Simulation summary

| compound | space group | system | method | result |
|---|---|---|---|---|
| SrAu2Ga2 | P4/nmm | r2SCAN structure | DFT (r2SCAN) | Sharvin conductance per unit area through the (001) plane 0.304 ×10¹⁵ S/m²; Sharvin conductance per unit area through the (100) plane 0.650 ×10¹⁵ S/m²; Sharvin conductance per unit area through the (110) plane 0.611 ×10¹⁵ S/m²; Sharvin conductance per unit area through the (101) plane 0.622 ×10¹⁵ S/m²; Sharvin conductance per unit area through the (111) plane 0.597 ×10¹⁵ S/m² |
| cubic SnSc3B | Pm-3m | crystal structure from r2SCAN | r2SCAN+SOC | Sharvin conductance per unit area through the (001) plane 0.125 ×10¹⁵ S/m²; Sharvin conductance per unit area through the (110) plane 0.124 ×10¹⁵ S/m²; Sharvin conductance per unit area through the (111) plane 0.128 ×10¹⁵ S/m² |